Simulation summary

Compound & Space group & Case & Theory & Substitution energy [eV] \\
\hline
InGaZnO4 (indium gallium zinc oxide) & R3m & boron-on-gallium substitution, 1 in 4 & r2SCAN+D3(BJ)-ATM & 1.4 \\